Calculated properties

## tetragonal MnFe (P4/mmm, tetragonal)
BLYP results
remark: doubtful
calculated band gap: 0.0 eV

## rhombohedral CdHgS2(11-20) (R3m, rhombohedral), 4.1-Å-thick slab
PET-MAD-S 1.6 (machine-learned potential) results
surface energy: 0.3 J/m2